DFT results

Calculations on the (100) surface of MnFe2Ni (space group I4/mmm) (6.9 Å film) with HSE06 (remark: doubtful: it includes the strain energy of another functional's geometry) yield a specific surface energy of 1.46 J m-2.
With PET-MAD-S 1.6 (machine-learned potential), we obtain for monoclinic CaZr5N6 (space group C2/m, #12) a volume of 12.4 Å³ per atom.